At the RPBE level, Rh (fcc) sigma-9 (114)[1-10] symmetric tilt boundary containing O (1 solute atom per 1.23 nm²) (remark: the same calculation in r2SCAN missed its lab check) shows a segregation energy from interstitial solution in bulk rhodium to the energetically most favourable site (negative if bound) of -1.13 eV.